Calculations on an H atom (neighbours In at 1.91 Å (which has 3 O), In at 1.93 Å (5 O); nearest O at 2.67 and 2.69 Å) at an O vacancy with one H 2.5 Å away (charge -1; as H on metal; the missing O was bonded to 4 In; the metals nearest to the vacant site are In at 1.6 Å, In at 1.9 Å, In at 2.4 Å, In at 2.6 Å and Zn at 3.6 Å) in non-crystalline In-Zn oxide of metal composition In:Zn = 2:1 with LAK on r²SCAN geometries (remark: such values missed their lab check, which had only other elements; a learned potential made the glass; it may ionize in a larger cell; metals trap two of the electrons, and in HSE06 such forms are almost never as stable as charge +1) yield a C_Q (e²qQ/h) of ²H of 0.042 MHz and an electric-field-gradient (EFG) asymmetry η of 0.43.
With HSE06 on r²SCAN geometries, we obtain for the F-43m phase of AlP with O-for-P substitution at 6.25% of the P positions (doping level 1.5×10²¹ cm⁻³) (periodic array of neutral dopants, at the undoped r2SCAN lattice, site symmetry 3m, no spin-orbit coupling) (remark: not checked against measurements) a computed mean in-gap impurity-band position ⟨E_IB⟩ − E_VBM (majority spin) of 1.53 eV, a computed minimum energy E_min of the impurity-derived majority-spin gap states (vs. VBM) of 1.14 eV, a computed majority-spin in-gap impurity band maximum above the valence band edge of 1.61 eV, an in-gap impurity band filling (majority spin) of 100 %, a degree of localisation on O of the majority-spin impurity band in the gap of 13 % and a contribution of the atoms neighboring O to the majority-spin in-gap impurity band of 36 %.
With HSE06, we obtain for Si replacing La (Si(La)) in A-type La2O3 (charge 0, spin 1/2, about Cs symmetry, nucleus: La with 7 O at 2.33 to 2.84 Å, 3.8 Å from the atom with the most spin) (remark: hardly checked against measurements for such a metal; this charge is never the stable one; probably depends on the cell's size; the orbital term is left out, and may be large; the isotropic part lacks core polarization) a ¹³⁹La Fermi contact hyperfine coupling of 61.2 MHz and an axial component T of the ¹³⁹La A-tensor (A∥ = a_iso + 2T) of 4.76 MHz.
With PW6B95-D3(BJ)//ωB97X-D3(BJ), we obtain for the gas-phase abstraction GeCl4 + GeH3 → GeCl3 + GeH3Cl an enthalpy of reaction at 298 K of -36.3 kJ/mol.
With PBEsol ΔSCF on r²SCAN geometries, we obtain for a Ga–Li defect pair (Ga(As)–Li(i)) in GaAs (charge -1, atom: Li with 7 Ga at 2.43 to 2.94 Å and 3 As at 2.56 Å, part of the defect) (remark: such values missed their lab check, which had only other elements; one k-point can split like atoms by about 0.3 eV; less sure, as charge may have moved towards the hole) a Li 1s core-level binding energy shift relative to substitutional Li on the Ga site in charge state -2 of 1.94 eV.
With r²SCAN on HSE06 geometries, we obtain for a S–Sn defect pair (S(O)–Sn(Hf)) in monoclinic HfO2 (P2_1/c, no. 14) (charge +1, spin 1/2, on the O site with 3 Hf at a mean 2.08 Å, about C1 symmetry, nucleus: S with 1 Sn at 2.33 Å, 2 O at 2.37 to 2.61 Å and 3 Hf at 2.48 to 2.88 Å, part of the defect and with the most spin) (remark: this charge is never the stable one; the isotropic part lacks core polarization) an isotropic component of the sulfur-33 hyperfine interaction of 47.9 MHz and a b(³³S) [A∥ = a + 2b] of 49.0 MHz.
Calculations on an O atom (neighbours Ga at 1.78 Å (which has 3 O), Ga at 1.85 Å (4 O); H at 2.20 Å; 2.04 Å from the defect) at an O vacancy with one H 3.7 Å away (charge 0; as H on metal; the missing O was bonded to 3 Ga; the metals nearest to the vacant site are Ga at 1.5 Å, Zn at 2.1 Å, Ga at 2.6 Å, Ga at 3.1 Å and In at 4.0 Å) in amorphous oxide with a metal composition of In:Ga:Zn = 1:4:1 with r²SCAN (remark: a learned potential made the glass; this form is never the stable one in HSE06) yield a s contribution to the local spin moment in the PAW sphere of 0.003 electrons and a p-orbital spin population in the atom's PAW sphere of 0.089 electrons.
Calculations on a gain peak (mostly the O-H stretch of hydrogen-bonded OH bonded to In and Zr) in the infrared difference spectrum (after less before, reacting groups only, field normal to the surface, 20 cm-1 line width) of the step O-ZrCl3* + H2O → O-ZrCl2(OH)* + HCl (earlier: ZrCl4 binds at O-H and loses Cl as HCl) on amorphous InGaZnO4 surface with 6.9 OH groups per nm² (1.2 nm² cell) with r²SCAN+rVV10 (remark: not checked against measurements; one small patch, and a learned potential made the glass; other bonds also changed, which the equation doesn't show; the product may have lower forms) yield an increase in I_IR per cell, reported as one line of the same peak amplitude of 290 km/mol.
With HSE06, we obtain for an Al–Hf defect pair (Al(Y)–Hf(Y)) in cubic Y2O3 (in its lowest form at each charge) (remark: the supercell may bias an open shell's anisotropy; unreliable, as a carrier is only weakly bound; not checked against measurements) a minimum principal component of the elastic dipole tensor for q = 0 (positive = expansive) of -21.7 eV, a P_2 (q = 0), elastic dipole tensor eigenvalue with P_1 ≤ P_2 ≤ P_3 (positive for expansion) of -8.8 eV and a highest principal component of the elastic dipole tensor, P_max (charge state 0, positive for expansion of the host) of -6.7 eV.
With rev-vdW-DF2, we obtain for S solute at the Ru(0001)∥BLG coincidence-lattice interface (one solute atom per 0.82 nm², matched at 13:16 surface cells, rotated by 13.9°, graphene strained by -1% and -1%) (remark: the same calculation in r2SCAN missed its lab check; an idealized interface, with no sites tried inside the graphene) a Rice-Wang strengthening energy per solute atom (negative if embrittling) with the solute on the graphene fracture surface of 3.09 eV.
With HSE06 on r²SCAN geometries, we obtain for a Ga atom (bonded to 4 O at 1.85 to 1.91 Å) in non-crystalline In-Ga oxide of metal composition In:Ga = 1:5 (defect-free, quenched sample 8) (remark: such values missed their lab check; a learned potential made the glass) a C_Q(⁷¹Ga) of 21.0 MHz.
Calculations on a free-standing (-111) film of 6 cation layers cut from monoclinic (P21/c) ZrO2 (bare, doped with 1 Hf for Zr per 44 Å² cell, dopants in the second cation layer) with one-shot HSE06 on r²SCAN+rVV10 orbitals and geometries (remark: not checked against measurements) yield a solution energy (taking up monoclinic HfO2 and giving off monoclinic ZrO2) of 0.010 eV per Hf.